Calculated properties

the cobalt nickel silicide CoNiSi<sub>4</sub> in P4/mmm, tetragonal was studied in LDA (remark: without LO-TO splitting), where its highest zone-center phonon frequency equals 442 cm-1.

Within LAK, ordered In<sub>0.75</sub>Al<sub>0.25</sub>N in Pmm2, orthorhombic is found to have a computed smallest direct gap of 0.805 eV.

Within PET-OMat-S (machine-learned potential), S in C2/m, monoclinic (remark: doubtful: it includes the strain energy of another functional's geometry) is found to have an energy relative to the P3221 structure of 486.8 meV/atom.

Within PBE+D3(BJ), GaAuSeTe in P3m1, trigonal is found to have a density of 7.283 g/cm³, a mean distance to the nearest neighbour of 2.553 Å, a lattice constant a of 4.244 Å, a lattice constant c of 27.67 Å and a mean distance from the Au site to its 4 nearest neighbours of 2.516 Å.

the tantalum ruthenium sulfide Ta<sub>4</sub>RuS<sub>8</sub> in P-3m1, trigonal was studied in PBE+D3(BJ), where its density equals 7.974 g/cm³, its mean distance to the nearest neighbour equals 2.448 Å, its lattice constant a equals 3.324 Å, its lattice constant c equals 23.54 Å and its mean distance from the Ru site to its 6 nearest neighbours equals 2.378 Å.

intermetallic HfNbNi<sub>2</sub> in P4/mmm, tetragonal (at 9 GPa) was studied in PBEsol, where its lattice constant a equals 3.008 Å, its lattice constant c equals 6.211 Å, its density equals 11.49 g/cm³, its mean distance to the nearest neighbour equals 2.624 Å, its shortest distance from Ni to its first shell of neighbours equals 2.614 Å and its longest distance from Ni to its first shell of neighbours equals 3.173 Å.

the strontium zirconium hafnium oxide Sr<sub>2</sub>ZrHfO<sub>6</sub> in Amm2, orthorhombic (started as Cm) was studied in PBEsol, where its volume equals 14 Å³/atom.

Within PBEsol, the hafnium carbide HfC in P6<sub>3</sub>/mmc, hexagonal is found to have a formation energy of -0.7 eV/atom. In the lab, HfC (Fm-3m) shows a formation enthalpy of -218.8 kJ/mol.

Mg4ZnO5 in R-3m (-0.5% uniaxial strain along [0001]) was studied in PBEsol, where its mean transverse strain equals 0.097 %.

FeSi-type RuSi in P213 was studied in PBEsol (remark: doubtful: the gap is so narrow that the bands may be inverted), where its hole mass (harmonic mean over directions) equals 1.442 m_e.

CdHgSSe in P3m1 (-1.5% uniaxial strain along [11-20]) was studied in PET-OMat-S (machine-learned potential), where its lowest optical phonon at the zone centre (negative if imaginary) equals 31.61 cm⁻¹.

Within r2SCAN, 2H-Ag (+1.5% biaxial strain in the (11-20) plane, other dimensions held) (remark: doubtful: the k-mesh, or the interpolation on it, may be too coarse) is found to have a mean distance to the nearest neighbour of 2.910 Å, a shortest distance from Ag to its first shell of neighbours of 2.910 Å and a longest distance from Ag to its first shell of neighbours of 2.943 Å.

Within PBEsol, the tin phosphide Sn<sub>3</sub>P<sub>4</sub> in P6<sub>3</sub>/m, hexagonal is found to have a volume of 29 Å³/atom.

A 2D slab of zirconium tin selenide ZrSnSe<sub>4</sub> was studied in LDA, where its density of states within about 0.2 eV of the Fermi level equals 0.202 states/eV per atom.

Li2CuSn in F-43m (on the lattice of Li2AuSn) was studied in PET-OMat-S (machine-learned potential), where its lowest optical phonon at the zone centre (negative if imaginary) equals 101.9 cm⁻¹.

ordered Hf<sub>0.5</sub>Zr<sub>0.5</sub>Se<sub>2</sub> in C2/m, monoclinic (+1% biaxial strain in the (100) plane) was studied in PET-OMat-S+D3(BJ) (machine-learned potential), where its volume equals 25 Å³/atom.

Within PBEsol, PbZnSeTe in R3m is found to have a lowest optical phonon at the zone centre (negative if imaginary) of 13.56 cm⁻¹.

InAlPAs in P3m1 was studied in r²SCAN+D3(BJ) (remark: doubtful: it includes the strain energy of another functional's geometry), where its formation energy equals -0.5 eV/atom.

Cu6TaNbSe8 in P-42m was studied in PBE+rVV10L, where its hole mass (harmonic mean over directions) equals 0.592 m_e.

Within r2SCAN, the scandium lead tantalum oxide ScPb<sub>2</sub>TaO<sub>6</sub> in C2/m, monoclinic is found to have a mean distance from the Sc site to its 6 nearest neighbours of 2.115 Å.

Within GW (G₀W₀@PBE), SiO<sub>2</sub> in P6<sub>2</sub>22, hexagonal is found to have a computed band gap of 8.6 eV. When SiO2 (phase not stated) is measured, the band gap is 9.0 eV (indirect).

high-temperature clinoenstatite (MgSiO<sub>3</sub>) in C2/c, monoclinic was studied in PBEsol, where its energy relative to the C2/m structure equals -184.8 meV/atom.

Within PET-OMat-S (machine-learned potential), intermetallic SnBi in Pm-3m, cubic is found to have an energy relative to the Cmce structure of 73.44 meV/atom.

the lithium bismuth sulfide LiBiS<sub>3</sub> in R-3c, rhombohedral was studied in r2SCAN (remark: doubtful: it includes the strain energy of another functional's geometry), where its formation energy equals -0.2 eV/atom.